When NbMo [Cmmm, No. 65] (shear strain of +1.5% between the [010] and [100] directions) is calculated with TPSS, the density of states within about 0.2 eV of the Fermi level is 0.638 states/eV per atom and the mean Fermi velocity is 7.461 10⁵ m/s.